We ran HSE06 on CuAgIr3Ru5 [P3m1, no. 156] and found that its density of states within about 0.4 eV of the Fermi level is 0.671 states/eV per atom, its spin polarisation near the Fermi level is -1.23 % and its largest spin moment on one atom is 1.492 μB.
We ran optPBE-vdW on O_i⁰ in SnIr2Sc3 [P4/mmm, no. 123] (24 atoms/cell) and found that its density of states within about 0.4 eV of the Fermi level is 0.446 states/eV per atom.
We ran r²SCAN on Ti substituting for Mn (site 1 of 2) in Mn3FeCo2Ni10 [Fmmm] (1 in 6) (remark: doubtful) and found that its density of states within about 0.4 eV of the Fermi level is 0.614 states/eV per atom, its spin polarisation near the Fermi level is -32.99 %, its net spin moment of the cell is 40.62 μB and its largest spin moment on one atom is 3.584 μB.
When Ta_Ru⁰ in RuTa3 [Fm-3m, no. 225] (32 atoms/cell) is calculated with TM, the density of states within about 0.4 eV of the Fermi level is 0.669 states/eV per atom.
We ran HISS on a neutral B vacancy in FeIrB [Fdd2] (24-atom cell) and found that its density of states within about 0.4 eV of the Fermi level is 0.224 states/eV per atom, its spin polarisation near the Fermi level is -31.99 %, its net spin moment of the cell is 26.5 μB and its largest spin moment on one atom is 3.391 μB.
When Nb2TaCN2 [P3m1, no. 156] is calculated with r²SCAN, the density of states within about 0.4 eV of the Fermi level is 0.301 states/eV per atom.
When Sn_Sb (site 2 of 4) in ZnFe3Sb8 [P2/m, no. 10] (on 1 of 16 sublattice sites) is calculated with r²SCAN, the density of states within about 0.4 eV of the Fermi level is 0.459 states/eV per atom, the spin polarisation near the Fermi level is -30.80 %, the net spin moment of the cell is 8.582 μB and the largest spin moment on one atom is 1.870 μB.
When CuCo2La6Ba3 [P-31m, no. 162] is calculated with HISS, the density of states within about 0.4 eV of the Fermi level is 1.048 states/eV per atom.
We ran r²SCAN+SOC on Na_Sr in TaSr6O8 [Fm-3m, no. 225] (on 1 of 12 sublattice sites) and found that its density of states within about 0.4 eV of the Fermi level is 0.212 states/eV per atom.
When Sn3AuPt4La2 [P-4m2, no. 115] is calculated with TM, the density of states within about 0.4 eV of the Fermi level is 0.602 states/eV per atom.
When Ni2Fe2Mn [C2/m, no. 12] is calculated with N12 (remark: doubtful), the density of states within about 0.4 eV of the Fermi level is 1.448 states/eV per atom, the spin polarisation near the Fermi level is -16.71 % and the largest spin moment on one atom is 1.317 μB.
When fluorite-type Sn2Pt [Fm-3m, no. 225] is calculated with HSE06, the density of states within about 0.4 eV of the Fermi level is 0.278 states/eV per atom.
When Bi2TiHf3P2 [P3m1, no. 156] is calculated with LDA, the density of states within about 0.4 eV of the Fermi level is 0.354 states/eV per atom.
We ran TPSS on Sc3Mg5 [Cmmm, no. 65] and found that its density of states within about 0.4 eV of the Fermi level is 0.873 states/eV per atom.
We ran GGA-PBEsol on VNiSi [Pnma] and found that its density of states within about 0.4 eV of the Fermi level is 0.796 states/eV per atom.
We ran vdW-DF2 on Sb_Ge in Al4Y3Ge2 [P31m, no. 157] (on 1 of 6 sublattice sites) and found that its density of states within about 0.4 eV of the Fermi level is 0.441 states/eV per atom.